DFT results

AlN, Sc-for-Al substitution, defect charge of 0 by r2SCAN => q_Bader(N) averaged over 3 atoms 2.0 Å from the defect center -2.25 e, Bader charge of one N atom 2.1 Å from the defect center -2.26 e, Bader charge of one N atom 3.0 Å from the defect center -2.40 e, q_Bader(Al) averaged over 6 atoms 3.1 Å from the defect center 2.40 e, q_Bader(Al) averaged over 4 atoms 3.2 Å from the defect center 2.40 e, q_Bader(N) averaged over 2 atoms 3.6 Å from the defect center -2.40 e
InGaZnO4 (amorphous, quench rate = 3 K/ps), Zn atom (bonded to 5 O; 3.89 Å from the defect) at an O vacancy (charge +2; the missing O was bonded to 2 In, 1 Ga and 1 Zn; nearest metals Zn at 2.0 Å, In at 2.4 Å, Ga at 2.6 Å, In at 2.8 Å and Zn at 3.2 Å) by r2SCAN (remark: such values missed their lab check; a learned potential made the glass) => ⁶⁷Zn C_Q -29.6 MHz, electric field gradient asymmetry parameter 0.40
a Si vacancy near the interface of SiO2 on the polar faces of 4H-SiC, 6.4 Å into the 4H-SiC from interface 2, the C face, (000-1), of 4H-SiC against SiO2, at a site bonded to 4 C by HISS (remark: one site in one model; shallow levels aren't counted; the defect moves or rebonds away from this site) => equilibrium defect charge at EF − EV = 0, referenced to the 4H-SiC valence band 2 e, stable charge q for a Fermi energy at the 4H-SiC conduction-band edge -4 e
the reaction H2O* → OH* + H* on Pt(111) by RPBE//rev-vdW-DF2 => reaction barrier measured from the adsorbed reactant 1.00 eV, transition-state level on the energy profile, with the gas-phase reactant as zero 1.01 eV
β-Si3N4(0001) with 6.0 NH2 and 6.0 NH per nm², C atom (bonded to 3 H and N; one of 6 alike) of intact adsorbed Al(NMe2)3, coverage 0.67 per nm² by HSE06 ΔSCF on r2SCAN+rVV10 geometries (remark: its lab check passed, but had no case like this) => C 1s binding energy (referenced to the vacuum level of the adsorbate-free surface, calibrated to one measured line) 288.98 eV
one Ni atom on free-standing monolayer 1T-TiS2 with two S vacancies, one in each face and as close as they can be by r2SCAN+rVV10 (remark: not checked against measurements; the empty opening is metastable; a trap on the path costs more to leave) => energy barrier for passing through the monolayer from the landing site 1.13 eV
gaseous SnH(NH2)3, name: triamidohydridotin by binary-encounter-Bethe (BEB) theory on Hartree-Fock orbitals with an ωB97M-V threshold (remark: not checked against measurements) => ⟨σ_ion v⟩ for Maxwellian electrons at kT_e = 2 eV 3.2e-16 m³/s, ⟨σ_ion v⟩ for Maxwellian electrons at kT_e = 3 eV 2.5e-15 m³/s, ⟨σ_ion v⟩ for Maxwellian electrons at kT_e = 5 eV 1.6e-14 m³/s, ⟨σ_ion v⟩ for Maxwellian electrons at kT_e = 10 eV 8.1e-14 m³/s
isolated system of one neutral potassium atom and one neutral indium atom, most stable electronic state found within the spin-unrestricted approach by scalar-relativistic r2SCAN => expectation value of S² at a separation of 2 Å 2.01, expectation value of S² at a separation of 2.2 Å 2.01, expectation value of S² at a separation of 2.4 Å 2.01, expectation value of S² at a separation of 2.6 Å 2.01, expectation value of S² at a separation of 2.8 Å 2.01, expectation value of S² at a separation of 3 Å 2.01
near-interface Si dangling bond (back bonds: 2 Si, 1 O) in HfO2 on Si(001), 0.6 Å into the Si from interface 2, the lower (001) face of Si against HfO2, total charge 0, reaction: Si-H + H′2 → Si-H′ + HH′ by r2SCAN+rVV10 (remark: one path at one site in one model; the reactants have a lower arrangement; the products have a lower arrangement; the same calculation in HSE06 missed its lab check) => energy change of the reaction (products minus reactants) 0.33 eV
SiHCH3(a) → SiCH3(a) + H(a) on the Ni(111) facet by optB88-vdW//rev-vdW-DF2 (remark: not checked against measurements) => reaction energy relative to isolated adsorbed species, without coadsorbate interactions -0.35 eV
elementary step MoO(NH)(OH)* → MoO(OH)N* + H* on β-Mo2N(001) (Mo/N termination) by RPBE//rev-vdW-DF2 => reaction barrier measured from the adsorbed reactant 0.91 eV
zircon-type HfSiO4, oxygen divacancy, charge -1, spin 1/2, about C1 symmetry, nucleus: O with 1 Si at 1.70 Å and 2 Hf at 2.08 to 2.22 Å, 4.08 Å from the atom with the most spin by DD-PBE0 on HSE06 geometries (remark: this charge is never the stable one; the sign means little, as η is near 1) => electric quadrupole interaction constant eQV_zz/h of O-17 -2.93 MHz
TiSi2 (space group No. 70), V_Si–B complex, 3 Si and 3 Ti around B, counting Si vacancy formation relative to pure Si, B chemical potential set by its α-rhombohedral phase by PBEsol on rescaled r2SCAN geometries (remark: not checked against measurements) => energy of solution ΔE_sol (ZPE not included) 2.19 eV
GaN, interstitial B, in the energetically most favorable arrangement on its migration route by r2SCAN (remark: a rival form or path lies close; not checked against measurements) => Ω_rel for q = +1 with EF at the valence-band maximum 14.2 Å³, charge-state +1 relaxation volume, Fermi level pinned to the conduction band edge 19.9 Å³
monoclinic (P21/c) ZrO2 with Ga on 6.25% of the cation sites, Sc on 6.25% of the cation sites and compensating vacancies on 3.12% of the O sites, stress-free, one quasi-random Zr28Ga2Sc2O62 cell by r2SCAN+rVV10 => mean static relative permittivity at constant strain 19.6, minimum principal value of the static relative permittivity tensor at fixed strain 16.8, median principal value of the static relative permittivity tensor, constant strain 20.3, highest principal component of the static clamped-strain permittivity 21.6
α-cristobalite SiO2(101) with 4.9 single silanols per nm², reaction O-AlMe(OiPr)* + H → O-AlMe* + iPrOH (ligand's removal by a hydrogen atom; following O-H* + AlMe2(OiPr) → O-AlMe(OiPr)* + CH4; the grafted Al is bonded to one O and one OH of the surface), 1.63 nm² cell by r2SCAN+rVV10 => Bader charge of reacting Al (TS) 2.00 e, Bader charge of reacting O (TS) -1.25 e, Bader charge of reacting H (TS) 0.41 e